With SevenNet-0 (machine-learned potential), we obtain for SrHf7 (Pmm2) (remark: doubtful: it relaxed to a cell whose proportions differ from the given one's by over 8%) a formation energy from the elements of 0.29 eV atom⁻¹. With SevenNet-0 (machine-learned potential), we obtain for Cs4HFI2 (Cmmm) a formation energy from the elements of -1.48 eV atom⁻¹. Calculations on NbRuCN (P3m1) with GGA-PBEsol yield a formation energy from the elements of -0.21 eV atom⁻¹. With MACE-MPA-0 (machine-learned potential), we obtain for K2LaLuS4 (C2/m) a formation energy from the elements of -1.89 eV atom⁻¹. Calculations on CuInI4 (R-3m) with PBE+D3(BJ) yield a formation energy from the elements of -0.50 eV atom⁻¹. Calculations on Pb2ZrTiO6 (P4/mmm) with SevenNet-0 (machine-learned potential) yield a formation energy from the elements of -2.36 eV atom⁻¹. With r²SCAN+D4, we obtain for KBeN (Cmce) a formation energy from the elements of -0.65 eV atom⁻¹. Calculations on ScAlO3 (R3c) with DFT-LDA (remark: doubtful: it includes the strain energy of another functional's geometry) yield a formation energy from the elements of -3.63 eV atom⁻¹.